PtTaSe<sub>3</sub>Te in Cm / r2SCAN+D3(BJ) / heat of formation: -0.52 eV per atom
intermetallic V<sub>5</sub>WFe<sub>4</sub> in P4/mmm / DFT-PBEsol / heat of formation: -0.12 eV per atom